At the r²SCAN level, the (130) surface plane of orthorhombic Hf3PdC (Cmcm, no. 63) shows a surface energy per unit area of 2.0 J/m².
According to r²SCAN, the (10-11) surface plane of trigonal SrCa2P2 (P-3m1, no. 164) has a surface energy per unit area of 0.6 J/m².